Formula; Symmetry; System; Theory; Remark; Lower end of the stable charge-state range [e]
cubic CdMg3Te4; P-43m; N interstitial defect, alloy with ordered site occupancies; r2SCAN+rVV10 with HSE06 band edges; "a lower state may be missing; a charge may not be stable; a further charge may be stable"; -3
cubic Zn7MgSe8; F-43m; As interstitial defect, alloy with ordered site occupancies; hybrid DFT (HSE06); "a lower state may be missing; a further charge may be stable; this method missed its lab check"; -1
monoclinic HfO2; P2_1/c; Re incorporated on the Hf sublattice; r2SCAN with HSE06 band edges; a further charge may be stable; -5
cubic AlIn3As4; P-43m; K incorporated on the In sublattice, alloy with ordered site occupancies; hybrid DFT (HSE06); "a further charge may be stable; a charge may not be stable"; -2
rhombohedral AlLaO3; R-3c; W interstitial defect; r2SCAN with HSE06 band edges; "a lower state may be missing; a further charge may be stable"; -1
cubic Al8SbAs7; F-43m; Au incorporated on the Al sublattice, ordered-alloy host, Wyckoff position 16e, coordinated by 3 As and 1 Sb (mean bond length 2.49 Å); r2SCAN with HSE06 band edges; "a charge may not be stable; a further charge may be stable"; -2
cadmoselite (CdSe); -; Rh incorporated on the Cd sublattice; r2SCAN+rVV10 with HSE06 band edges; -; 0.00
ScAl7N8; Cm; Pb on Al's site, an ordered alloy, on the 2a site with 4 N neighbours at a mean 1.91 Å; hybrid DFT (HSE06); "a charge may not be stable; this method missed its lab check"; -2